PET-OMat-S (machine-learned potential) predicts that NiPd₂Mn₃ [Imma, no. 74] has a bulk modulus B0 of 118 GPa.
DFT-PBEsol gives PbNiY [P6₃/mmc, no. 194] a bulk modulus B0 of 90 GPa.
MACE-MPA-0 (machine-learned potential) gives Ni₄CoPt [Pmmm, no. 47] a bulk modulus B0 of 218 GPa.
BEEF-vdW gives Ru₂MoNb₃ [P4/mmm, no. 123] a bulk modulus B0 of 223 GPa.
DFT (r2SCAN) gives AlAuMg₂Te₄ [I4̄2m, no. 121] (at the lattice parameters of Mg₂AgAlTe₄) a bulk modulus B0 of 43 GPa.
EAM (force field) predicts that Al₆Ni₅ [Immm, no. 71] has a bulk modulus B0 of 152 GPa.
DFT (r2SCAN) predicts that Ca₃GeSe₄ [P4/mmm, no. 123] has a bulk modulus B0 of 54 GPa.
rVV10 predicts that PoSe₂ [C2/m, no. 12] has a bulk modulus B0 of 35 GPa.